Simulation summary

GGA-PBE predicts that Ti₅Nb₂In₂B₁₀ (P3m1) has a ρ of 6.03 g/cm^3, an energy relative to the most stable decomposition products of 26 meV/atom, a cohesive energy of the solid of 6.50 eV/atom and a N(E_F) of 0.24 per eV per atom.
r2SCAN+D4 gives PtBrCl (P2₁) a ρ of 7.04 g/cm^3.